First-principles data

cubic ordered Mg0.75Cd0.25S (P-43m), (221) facet by r²SCAN (remark: may be polar) → surface energy 0.9 J/m2
beta-trizinc bis(orthophosphate), (10-1) facet by r²SCAN → surface energy 0.8 J/m2
CsAg7Bi8F32 (I4/mmm), (101) surface by r²SCAN → surface energy 0.3 J/m2
BeZr4Ta2Br12 (P-1), (100) surface by r2SCAN+rVV10 → surface energy 0.2 J/m2
ZnBe3Te4 (R3m), (11-23) surface by r2SCAN+rVV10 → surface energy 0.7 J/m2
cubic Zn4O(BO3)2 (F4132), (100) facet by r²SCAN (remark: may be polar) → surface energy 1.3 J/m2
SiC2H3F3 (Pma2), (011) surface by r2SCAN+rVV10 → surface energy 0.1 J/m2
orthorhombic MnTaN2 (Cmcm), (110) facet by r2SCAN+rVV10 (remark: perhaps lowered by a distortion) → surface energy 2.6 J/m2
MoC (I41md), (001) surface by r²SCAN → surface energy 3.0 J/m2
orthorhombic Sr23AgZr4O32 (Cmmm), (110) facet by r²SCAN → surface energy 0.6 J/m2
Li2AgIn4Rh5F30 (P-3), (0001) surface, another cut by r²SCAN (remark: may be polar) → surface energy 1.0 J/m2
cubic Bi4Si3Se12 (I-43d), (100) facet by r²SCAN (remark: perhaps lowered by a distortion) → surface energy 0.2 J/m2